{"compound": "Mg6MnSe8", "space_group": "Fm-3m", "method": "r2SCAN", "mean Bader basin volume (Mg) [Å³]": 6.0, "mean Bader basin volume (Mn) [Å³]": 10.6, "mean Bader basin volume (Se) [Å³]": 34.1}
{"compound": "La6SbAs3Te2", "space_group": "C2/m, No. 12", "method": "r²SCAN+rVV10", "states at the Fermi level per eV per atom of its element (Te 5s)": 0.002, "states at the Fermi level per eV per atom of its element (Te 5p)": 0.065}